Computed values

PtSn4 (Ccce) by DFT-PBEsol -> average DOS within approximately ±0.2 eV of the Fermi level 0.315 states/eV per atom